compound; case; method; remark; result
clean TiN(100) vs. a-HfO2 with 6.7 OH/nm²; "initial uptake of tetrakis(dimethylamido)hafnium after the inhibitor butylphosphonic acid (100 Pa; a layer with a one-molecule gap in each cell wherever it stays), partial pressure of the precursor: 10 Pa"; transition-state theory on optB88-vdW//r²SCAN+rVV10 (no better than guessing on published processes); "r2SCAN+rVV10 missed its lab check on sticking probabilities; first steps on ideal surfaces, not a film's selectivity; one patch of a glass that a learned potential made; this approach missed its lab check on selectivity; uptake on HfO2 may be too high; uptake on TiN(100) is rough"; "base-10 logarithm of the TiN(100)-to-HfO2 uptake rate ratio at 150 °C -22.2; base-10 logarithm of the TiN(100)-to-HfO2 uptake rate ratio at 250 °C -19.9"
amorphous Si3N4 with 4.3 NH2 and 4.3 NH per nm²; "C atom (in C2H4O; bonded to H, O and C, and to N of the surface) of reacted MeCHO (inserted into a surface Si-N bond), coverage 0.86 per nm²"; r²SCAN ΔSCF on r²SCAN+rVV10 geometries; "its lab check passed, but had no case like this; one small patch, and a learned potential made the glass; the surface is metastable, as it has a lower form; other products may be lower"; C 1s binding energy (referenced to the vacuum level of the adsorbate-free surface, calibrated to one measured line) 291.08 eV